Computed values

| compound | space group | theory | remark | top zone-centre optical mode [1/cm] |
|---|---|---|---|---|
| tetragonal Ni5SiAs | P4/mmm | HSEsol | without LO-TO splitting | 339 |